According to r²SCAN+rVV10, La2Y2CSb2 (I4/mmm) has an ε1 at 633 nm of 6.9 and an optical dielectric constant (imaginary part, 633 nm) of 7.2.
According to r2SCAN meta-GGA, Sn3SrZn4 (P4/mmm) has an ε1 at 633 nm of 0.80 and an optical dielectric constant (imaginary part, 633 nm) of 17.
According to r2SCAN meta-GGA, YZr5Zn6 (Immm) has an ε1 at 633 nm of 4.6 and an optical dielectric constant (imaginary part, 633 nm) of 26.
At the r2SCAN meta-GGA level, CoRhTi2 (P4/mmm) shows an ε1 at 633 nm of 4.6 and an optical dielectric constant (imaginary part, 633 nm) of 16.
At the r2SCAN meta-GGA level, Cu7Zn3 (C2/m) shows an ε1 at 633 nm of -15 and an optical dielectric constant (imaginary part, 633 nm) of 2.8.
According to r2SCAN meta-GGA, YZn3Ga2 (Immm) has an ε1 at 633 nm of -1.8 and an optical dielectric constant (imaginary part, 633 nm) of 40.
According to r2SCAN meta-GGA, CuMg3Zn2 (Cmcm) has an ε1 at 633 nm of -27 and an optical dielectric constant (imaginary part, 633 nm) of 20.
According to r2SCAN meta-GGA, GaSeY2 (R-3m) has an ε1 at 633 nm of -2.0 and an optical dielectric constant (imaginary part, 633 nm) of 11.
At the r2SCAN meta-GGA level, Ni4Zn3Zr (Pmma) shows an ε1 at 633 nm of -0.41 and an optical dielectric constant (imaginary part, 633 nm) of 20.
At the r2SCAN meta-GGA level, BaIn3Zn (I-4m2) shows an ε1 at 633 nm of -1.4 and an optical dielectric constant (imaginary part, 633 nm) of 23.
At the r2SCAN meta-GGA level, In5Rh6Zn (Cmmm) shows an ε1 at 633 nm of -0.06 and an optical dielectric constant (imaginary part, 633 nm) of 19.
According to r2SCAN meta-GGA, Cu4Zn5Zr (P4/mmm) has an ε1 at 633 nm of -11 and an optical dielectric constant (imaginary part, 633 nm) of 6.5.